CdBeSeTe (P3m1) by LAK → calculated min. direct gap 1.164 eV
CdInBiTe (R3m, #160) by r2SCAN0 (remark: doubtful: the k-mesh, or the interpolation on it, may be too coarse) → calculated min. direct gap 0.446 eV
SrCdAsI (R3̄m, #166) by DFT (LDA) → calculated min. direct gap 0.505 eV
FrBiBr6 (R-3) by r2SCAN+rVV10 → calculated min. direct gap 0.451 eV
ordered Cd₀.₈Mg₀.₂Te (I4̄m2, #119) by DD-RSH-CAM → calculated min. direct gap 2.116 eV
Ag2Sc2S3Se (C2), +1% biaxial strain in the (001) plane by PBEsol0 → calculated min. direct gap 3.714 eV
Zr₂Si₃C₅ (I4̄m2, #119) by DFT-HSE06 (remark: doubtful) → calculated min. direct gap 0.419 eV
ZrPtGe (F4̄3m, #216), (001) plane strained biaxially by -4.5% by r2SCAN-L → calculated min. direct gap 1.494 eV